{"compound": "amorphous In-Ga mixed oxide with a molar In-to-Ga ratio of 1:1", "system": "In atom (bonded to 6 O; 2.74 Å from the defect) at interstitial H (charge +1; as a hydroxyl; nearest metals Ga at 2.4 Å, Ga at 2.5 Å, In at 2.6 Å, In at 2.6 Å and In at 2.7 Å)", "method": "HSE06 on r2SCAN geometries", "remark": "such values missed their lab check, which had only other elements; a learned potential made the glass", "quadrupole coupling C_Q of ¹¹⁵In [MHz]": -282}